{"compound": "Fe2IrB2", "space_group": "P4/mbm", "system": "(100) surface", "method": "r2SCAN", "surface energy [J/m²]": 2.64}
{"compound": "Rb₂PdF₅", "space_group": "#123", "method": "r2SCAN+rVV10", "Young's modulus [GPa]": 37}
{"compound": "Co₈Ni₂₃In", "space_group": "#123", "method": "r2SCAN", "remark": "the magnetic order is undecided", "largest atomic moment [μB]": 2.10, "magnetisation [T]": 1.06, "size of the spin polarisation at Fermi level [%]": 78, "lead of parallel spins over the best other order [meV per magnetic atom]": 64}
{"compound": "calcite-type GaBO₃(101̄4)", "method": "HSE06, as a correction to r2SCAN+rVV10", "ionisation energy by HSE06 [eV]": 9.35, "electron affinity by HSE06 at the most stable face [eV]": 2.99}
{"compound": "Fe₃CrV₄O₁₆", "space_group": "#5", "system": "neutral vanadium vacancy", "method": "r2SCAN+U", "change of the net moment by a vacancy [μB]": 1}
{"compound": "Sn₁₅VTe₁₆", "space_group": "#229", "method": "r2SCAN+rVV10", "formation energy [eV per atom]": -0.28}
{"compound": "ScAgGe", "space_group": "#189", "method": "r2SCAN", "elongation of the equilibrium shape": 1, "flatness of the equilibrium shape": 1.08, "share of the equilibrium shape on its main form of face [%]": 46, "mean surface energy of the equilibrium shape [J/m²]": 1.308, "formation energy of a 5 nm particle [eV per atom]": -0.413, "sphericity of the equilibrium shape": 0.96}
{"compound": "AgHg₂GaTe₄(001)", "space_group": "#121", "method": "r2SCAN+rVV10", "ionization energy [eV]": 5.25}
{"compound": "Al₆C₃N₂", "space_group": "#166", "method": "HSE06", "calculated least direct gap [eV]": 1.31, "density [g/cm³]": 3.05, "energy above competing phases [meV/atom]": 102, "expt.": "density 3.076 g/cm³ (X-ray density, X-ray diffraction)"}
{"compound": "CoCu₃Al₄(211)", "space_group": "#229", "system": "spin polarization neglected", "method": "r2SCAN", "surface energy [J/m²]": 1.56}
{"compound": "AgZn₂InS₄", "space_group": "#121", "method": "HSE06", "calculated least direct gap [eV]": 2.21}
{"compound": "Cs₄SBr₂", "space_group": "#141", "method": "r2SCAN+rVV10", "formation energy [eV per atom]": -1.65}
{"compound": "CdZnAsBr", "space_group": "Pmma", "method": "r2SCAN", "magnetic moment [μB per atom]": 0.00}
{"compound": "Mg₂Pt₃B", "space_group": "#212", "system": "spin polarization neglected", "method": "r2SCAN", "volume [Å³ per atom]": 14.1}
{"compound": "SrMgP3O2N5", "space_group": "P21/c", "method": "r2SCAN", "volume [Å³ per atom]": 11.8}
{"compound": "Nd₅AgTe₄", "space_group": "#71", "method": "HSE06", "remark": "4f levels left out", "calculated band gap [eV]": 0.00}
{"compound": "La₃Cu₉Al₂", "space_group": "#71", "method": "r2SCAN", "shear modulus [GPa]": 30, "Young's modulus [GPa]": 79}
{"compound": "Ir4Al", "space_group": "I4/m", "system": "(231) surface", "method": "r2SCAN", "work function [eV]": 5.00}
{"compound": "RbFe₂P₂(001)", "space_group": "#139", "method": "r2SCAN", "adsorption energy of H by r2SCAN [eV]": 0.38, "adsorption energy of Cl by r2SCAN [eV]": -2.52, "adsorption energy of H less that of Cl by r2SCAN [eV]": 2.90}
{"compound": "Zr3Be2B4", "space_group": "C2/m", "method": "r2SCAN", "bulk modulus [GPa]": 197}
{"compound": "TaCoSi", "space_group": "#62", "method": "r2SCAN", "shear modulus [GPa]": 150, "Young's modulus [GPa]": 377}
{"compound": "MgNi₇S₁₆", "space_group": "#148", "method": "r2SCAN", "formation energy [eV per atom]": -0.50}
{"compound": "Co₇Ni₃", "space_group": "#38", "method": "r2SCAN", "largest atomic moment [μB]": 1.96, "magnetisation [T]": 1.62, "size of the spin polarisation at Fermi level [%]": 60, "lead of parallel spins over the best other order [meV per magnetic atom]": 97}
{"compound": "Ti₃GaO", "space_group": "#221", "method": "r2SCAN", "shear modulus [GPa]": 68, "Young's modulus [GPa]": 177}
{"compound": "Sr2SnBi2", "space_group": "Immm", "method": "r2SCAN", "density [g/cm³]": 6.79, "energy above competing phases [meV/atom]": 54, "cohesive energy [eV/atom]": 3.04, "states at Fermi level [per eV per atom]": 0.38}
{"compound": "Mg₄TiN₄", "space_group": "#2", "method": "r2SCAN", "electronic permittivity by r2SCAN": 5.37}
{"compound": "SrNi₃", "space_group": "#166", "method": "PBEsol", "shear modulus [GPa]": 44, "Young's modulus [GPa]": 115}
{"compound": "SrSmAl₃O₇(100)", "space_group": "#35", "method": "r2SCAN", "surface energy [J/m²]": 1.72}
{"compound": "BaAu₂Sb₂(111)", "space_group": "#11", "method": "r2SCAN+rVV10", "surface energy [J/m²]": 0.71}
{"compound": "ZrTa₂B₄(112)", "space_group": "#71", "method": "RPBE", "remark": "on (112), O next to Ta, H to B, Ta and Zr", "energy of H2O's fragments side by side in RPBE [eV]": -1.76}
{"compound": "Ni₁₃Ga₉(111)", "space_group": "#12", "system": "spin polarization neglected", "method": "r2SCAN", "surface energy [J/m²]": 1.95}
{"compound": "Y₂Co₃Si(112̄6)", "space_group": "#166", "system": "spin polarization neglected", "method": "PBEsol", "work function [eV]": 3.43}